Crystal	Symmetry	Theory	Remark	Magnetic moment [μB per atom]
AgBaErS3	C2/m	DFT-PBE	4f moments left out	0.00
BaGeO₂	Cc	DFT-r2SCAN	-	0.00